DFT results

GGA-PBEsol predicts that a neutral Mg vacancy defect (VMg) in sellaite (magnesium difluoride) (24-atom supercell at +1.5% (001) epitaxial strain) has a total spin moment ms of the cell of 1.999 μ_B and a max. atomic spin moment ms of 0.363 μ_B.

GGA-PBEsol gives the (100) surface plane of B19 IrMo (11.1 Å thin film) (remark: doubtful: it includes the strain energy of another functional's geometry) a surface energy γ of 2.94 J/m^2.